Q: What does optB88-vdW//rev-vdW-DF2 give for C₂H₄(ads) on Ir(100) (cell cross-section 1.19 nm^2)?
A: The average adsorption energy per adsorbate at a coverage of 0.8 nm⁻² (negative if bound) is -1.63 eV, the average adsorption energy per adsorbate at a coverage of 1.7 nm⁻² (negative if bound) is -1.62 eV, the average adsorption energy per adsorbate at a coverage of 2.5 nm⁻² (negative if bound) is -1.61 eV, the average adsorption energy per adsorbate at a coverage of 3.4 nm⁻² (negative if bound) is -1.60 eV, the average adsorption energy per adsorbate at a coverage of 4.2 nm⁻² (negative if bound) is -1.59 eV and the average adsorption energy per adsorbate at a coverage of 5.0 nm⁻² (negative if bound) is -1.49 eV.

Q: What does detailed balance with unit sticking on optB88-vdW//rev-vdW-DF2 give for MoH2Cp2 adsorbed on Mo(111) (remark: the same calculation in rev-vdW-DF2 missed its lab check on binding energies; an adsorbate's ring lies on the surface, and has nearly left its metal; some starts fell apart, so it may be short-lived)?
A: The log10 of the rate constant for desorption in s⁻¹ at 200 °C is -36.9, the log10 of the rate constant for desorption in s⁻¹ at 300 °C is -27.4 and the log10 of the rate constant for desorption in s⁻¹ at 400 °C is -20.7.